{"formula": "bare GaN(10-10)", "case": "surface Ga atom (bonded to 4 N, and to Al of the adsorbate; 1.1 Å below the adsorbate-free surface's top heavy atom) beside reacted AlEt3 (split into C2H5Al (on Ga and N) and 2 × C2H5 (on Ga)), coverage 1.01 per nm²", "xc": "PBEsol ΔSCF on r²SCAN+rVV10 geometries", "remark": "its lab check passed, but had no case like this; other products may be lower", "Ga 2p3/2 relative binding energy (substrate line set to zero) [eV]": 0.19}
{"formula": "monoclinic HfO2", "sg": "P21/c", "case": "Lu on Hf's site next to Ti on Hf's site, charge 0, spin 1/2, about C1 symmetry, nucleus: Hf with 7 O at 2.04 to 2.27 Å, 2.27 Å from the atom with the most spin", "xc": "HSE06", "remark": "hardly checked against measurements for such a metal; the isotropic part lacks core polarization", "¹⁷⁷Hf principal hyperfine coupling constant (smallest in magnitude) [MHz]": -11.9, "¹⁷⁷Hf HFC principal value Aii (second largest in magnitude) [MHz]": -12.6, "¹⁷⁷Hf HFC principal value Aii (greatest in magnitude) [MHz]": -14.1}
{"formula": "amorphous In-Zn-O with In:Zn = 5:1", "case": "In atom (bonded to 5 O at 2.05 to 2.21 Å), pristine structure from quench run 5", "xc": "LAK on r²SCAN geometries", "remark": "such values missed their lab check, which had only other elements; a learned potential made the glass", "C_Q (e²qQ/h) of ¹¹⁵In [MHz]": -69}
{"formula": "EtCp-covered Ir(111) surface (1.9 ligands/nm²) with one N adatom added", "case": "A = 1.61 nm²", "xc": "r²SCAN+rVV10//rev-vdW-DF2", "remark": "the same calculation in rev-vdW-DF2 missed its lab check on clean surfaces; the clean surface's cell may differ in width", "adsorption energy penalty vs. the clean surface (positive = weaker binding) [eV]": 0.13}
{"formula": "amorphous In-Ga-O with In:Ga = 2:1", "case": "O atom (bonded to 3 In; 3.11 Å from the defect) at an O vacancy holding one H (charge +1; as H on metal; the missing O was bonded to 2 In and 1 Ga; nearest metals Ga at 1.9 Å, In at 2.1 Å, In at 2.2 Å, In at 3.4 Å and In at 3.6 Å)", "xc": "HSE06 on r²SCAN geometries", "remark": "such values missed their lab check; a learned potential made the glass", "C_Q (e²qQ/h) of ¹⁷O [MHz]": 3.50}
{"formula": "Ge(111):H with one H on every top-layer Ge atom, after uptake of 1.6 HCl per nm²", "case": "reaction HCl(g) → HCl(surface, split or whole), cell area 1.25 nm²", "xc": "r²SCAN+rVV10", "remark": "this method missed its lab check on metals; a rebuilt layer, which a real surface needn't reach", "mean energy change of the reaction on going from zero to this coverage [eV]": -0.12, "mean energy of reaction for raising the coverage from 0.8 per nm² to this value [eV]": -0.26}
{"formula": "step MoCl4* + SiCl3* → MoCl3* + SiCl4* on the Mo/Si-terminated (110) facet of tetragonal MoSi2", "xc": "r²SCAN+rVV10//rev-vdW-DF2", "remark": "the same calculation in rev-vdW-DF2 missed its lab check", "reaction barrier referenced to the separately adsorbed reactants [eV]": 1.04}
{"formula": "SiH2CH3 adsorbed on Si-terminated NiSi2(111) precovered with 15.6 Ni per nm²", "case": "1.15 nm² cell", "xc": "r²SCAN+rVV10//rev-vdW-DF2", "remark": "the same calculation in rev-vdW-DF2 missed its lab check on clean surfaces", "formation energy referenced to gas-phase CH4, SiH4 and H2 [eV]": -1.91, "adsorption energy penalty vs. the clean surface (positive = weaker binding) [eV]": -1.33}
{"formula": "interstitial O near the a-Al2O3/a-InGaZnO4 interface", "case": "in a-InGaZnO4, 3.0 Å from interface 2, bonded to 1 In, 1 O and 1 Zn for q = 0, to 1 Al, 2 In and 1 Zn for q = -2", "xc": "r2SCAN", "remark": "one site in one model; a metastable level in HSE06; the glass itself may hold the carrier; includes a wider rearrangement of the stack; not converged with the cell's size; its depth differs with its charge; the same calculation in HSE06 missed its lab check", "E(-1/-2) − EV, with EV of amorphous InGaZnO4 [eV]": 0.37}
{"formula": "non-crystalline In–Ga–Zn oxide with [In]:[Ga]:[Zn] = 1:3:6", "case": "metal with a share of the trapped electrons at interstitial H (charge -1; with two electrons trapped on metals)", "xc": "r²SCAN ΔSCF", "remark": "not checked against measurements; a learned potential made the glass; without the cell's charged background, about 0.2 eV higher per unit of positive charge; some sites may ionize in a larger cell; some sites include a lasting rearrangement of the glass; most sites are probably less stable than at charge +1", "mean Ga 2p core-level binding-energy shift over 11 Ga sites (relative to the Ga mean in the defect-free film) [eV]": -0.50, "minimum Ga 2p core-level binding-energy shift over 11 Ga sites (relative to the Ga mean in the defect-free film) [eV]": -0.91, "Eb(Ga 2p, highest of 11 Ga sites) − Eb(Ga 2p, defect-free film mean) [eV]": -0.31}
{"formula": "4H-SiC", "sg": "P63mc", "case": "Al on Si's site next to Al on Si's site, 4H polytype, charge -1, spin 1/2, on the hexagonal site of Si and the hexagonal site of Si, about Cs symmetry, nucleus: Al with 4 C at 1.96 to 2.01 Å, part of the defect, 2.0 Å from the atom with the most spin, mean of 2 alike", "xc": "HSE06", "quadrupole coupling constant CQ(²⁷Al) [MHz]": 8.14, "quadrupole asymmetry parameter": 0.28, "Voronoi spin population of the atom [electrons]": 0.029, "atomic s spin population ρs (PAW sphere) [electrons]": -0.003, "site-projected net spin of p character (PAW sphere) [electrons]": 0.018, "d-projected spin magnetization within the atom's PAW sphere [electrons]": 0.012}
{"formula": "β-Si3N4(0001) with 6.0 OH/nm² and 6.0 NH/nm²", "case": "band of the bend of NH bonded to two Si (mixed with the torsion of OH bonded to Si; the lower in wavenumber of 2 such; 2 modes per cell) at the reacting site before the step O-H* + HfCl4 → O-HfCl3* + HCl, simulation cell of 1.5 nm²", "xc": "r²SCAN+rVV10", "remark": "such values missed their lab check in r2SCAN+rVV10", "ω_harm (intensity-weighted mean) [cm^-1]": 815, "harmonic band position after H → D exchange [cm^-1]": 619}
{"formula": "TiN(111), with a full layer of NH in the places of the next N", "case": "Ti atom (in Cl2Ti; bonded to 2 Cl, and to 3 N of the surface) of the adsorbed product of the step N-TiCl3* + H → N-TiCl2* + HCl (earlier: TiCl4 binds at N-H and loses Cl as HCl), coverage 1.08 per nm²", "xc": "r²SCAN ΔSCF on r²SCAN+rVV10 geometries", "remark": "its lab check passed, but had no case like this; an idealized termination; the product may have lower forms; less sure for a transition metal in a compound", "Ti 2p3/2 relative binding energy (substrate line set to zero) [eV]": 0.68, "initial-state contribution to the Ti 2p3/2 core-level shift relative to the substrate peak [eV]": 0.51, "final-state relaxation term in BE(Ti 2p3/2) − BE(substrate Ti 2p3/2) [eV]": 0.17}
{"formula": "amorphous-phase Ga2O3", "case": "Ga atom (neighbours O at 1.83, 1.84, 1.88 and 1.91 Å; nearest metal Ga at 3.06 Å; 2.39 Å from the defect) at interstitial H (charge +1; as a hydroxyl; nearest metals Ga at 2.3 Å, Ga at 2.4 Å, Ga at 2.7 Å, Ga at 2.7 Å and Ga at 3.0 Å)", "xc": "LAK on r²SCAN geometries", "remark": "such values missed their lab check; a learned potential made the glass", "⁷¹Ga C_Q [MHz]": 20.7, "η (EFG)": 0.20}
{"formula": "amorphous In-Zn-O with In:Zn = 1:5", "case": "Zn atom (bonded to 4 O; 2.44 Å from the defect) at an O vacancy holding two H (charge +2; as one H on metal and a hydroxyl; the missing O was bonded to 4 Zn; nearest metals Zn at 1.9 Å, Zn at 2.0 Å, Zn at 2.2 Å, Zn at 2.4 Å and Zn at 2.7 Å)", "xc": "LAK on r²SCAN geometries", "remark": "such values missed their lab check; a learned potential made the glass", "zinc-67 quadrupolar coupling C_Q [MHz]": -29.2}
{"formula": "non-crystalline In–Ga–Zn oxide with [In]:[Ga]:[Zn] = 5:1:6", "case": "O atom (neighbours Zn at 2.00 Å (which has 4 O), In at 2.09 Å (4 O), Zn at 2.11 Å (4 O), In at 2.30 Å (6 O); 2.69 Å from the defect) at an O vacancy (charge +2; the missing O was bonded to 2 In and 2 Zn; nearest metals Zn at 2.1 Å, In at 2.2 Å, In at 2.3 Å, Zn at 2.4 Å and Zn at 3.2 Å)", "xc": "LAK with a full core hole on r²SCAN geometries", "remark": "such values missed their lab check; a learned potential made the glass", "chemical shift of the O K absorption edge onset vs. the same atom with the defect absent [eV]": -0.09, "O K-edge XAS centroid shift vs. the same atom in the defect-free structure [eV]": 0.13}
{"formula": "lone zirconium adatom on suspended monolayer 1H-MoSe2 with one oxygen dopant replacing an Se atom of the upper face", "case": "relaxed adsorption configuration, approached from below", "xc": "r²SCAN+rVV10", "Bader partial charge of zirconium [e]": 1.17, "μ_Zr (Hirshfeld) [Bohr magnetons]": 1.84, "total magnetic moment [Bohr magnetons]": 4, "shortest Zr-Se distance [Å]": 2.56, "shortest Zr-Mo distance [Å]": 3.28}
{"formula": "O vacancy near the a-Al2O3/ZnO(11-20) interface", "case": "site in the amorphous Al2O3 film, 1.7 Å off interface 1, CN = 3 (Al)", "xc": "HISS", "remark": "one site in one model; one charge is only metastable; the same calculation in HSE06 missed its lab check", "E(+1/0) − EV, with EV of ZnO [eV]": 3.59}
{"formula": "cubic Sc2O3", "case": "Zr–F defect pair (ZrSc–FO), charge 0, on the Sc site with 6 O at 2.08 to 2.16 Å, atom: Zr with 5 O at 2.05 to 2.24 Å and 1 F at 2.64 Å, part of the defect", "xc": "HSE06 ΔSCF on r²SCAN geometries", "remark": "such values missed their lab check, which had only other elements", "Zr 3d BE shift referenced to the zirconium-on-scandium defect with charge +1 [eV]": -2.16}
{"formula": "amorphous-phase InGaZnO4", "case": "O atom (bonded to 1 In and 2 Ga; 3.89 Å from the defect) at an O vacancy holding one H (charge -1; as H on metal; the missing O was bonded to 1 In, 2 Ga and 1 Zn; nearest metals Ga at 1.5 Å, Zn at 1.7 Å, In at 2.4 Å, Ga at 2.5 Å and Ga at 2.9 Å)", "xc": "LAK on r²SCAN geometries", "remark": "such values missed their lab check; a learned potential made the glass; it may ionize in a larger cell; metals trap two of the electrons, and in HSE06 such forms are almost never as stable as charge +1", "C_Q (e²qQ/h) of ¹⁷O [MHz]": 5.43}
{"formula": "F at the (20-21)[1-210] symmetric tilt grain boundary of hcp Ru", "case": "solute swapped for a Ru atom 1.4 Å from the plane of the boundary, one per 0.72 nm² of boundary area", "xc": "r2SCAN", "remark": "this method missed its lab check", "energy change on moving the solute from a substitutional site in bulk Ru to the segregation site [eV]": -0.39}
{"formula": "H-covered Si(110) with one adatom bound to each topmost Si", "case": "etch step (*Si)SiCl3 → *SiCl + SiCl2(g) (SiCl2 leaving; once the site has reacted with 2 HCl), in-plane cell area of 1.25 nm²", "xc": "RPBE//r²SCAN+rVV10", "remark": "r2SCAN+rVV10 missed its lab check on barriers; a higher saddle may lie on the way; a lower path may exist; may include the relief of strain in an etched pit; other bonds change too", "reverse barrier from the adsorbed products [eV]": 2.28}
{"formula": "otherwise clean InP(111)A 2×2 surface", "case": "reaction AsH3(g) + Cl* → AsH2* + HCl(g) (exchange with a surface group; the molecule's H atom bonds to the surface group's Cl atom, and the rest of the molecule stays on the surface) at a surface In atom, neighbouring P atom carrying H, lateral cell area 1.80 nm²", "xc": "transition-state theory on RPBE//r²SCAN+rVV10", "remark": "not checked against measurements; the barrier may be largely the molecule's release from another site; the saddle may be that of another motion", "log₁₀ of the rate of crossing the barrier from the gas, per free site, in s⁻¹, at p = 1 Torr and T = 400 °C": -4.4, "log₁₀ of the rate of crossing the barrier from the gas, per free site, in s⁻¹, at p = 1 Torr and T = 550 °C": -2.9, "log₁₀ of the rate of crossing the barrier from the gas, per free site, in s⁻¹, at p = 1 Torr and T = 700 °C": -1.9}
{"formula": "Al6Re", "sg": "Cmcm", "case": "interstitial N next to a vacancy of Re", "xc": "PBEsol", "remark": "not checked against measurements", "defect formation energy relative to the lowest-energy N site at the Al-rich limit where a native defect becomes spontaneous [eV]": 0.00, "defect formation energy relative to the lowest-energy N site at the Re-rich limit where a native defect becomes spontaneous [eV]": 2.48, "relative formation energy of N (most stable site = 0) at chemical potentials midway between the two limits [eV]": 1.18}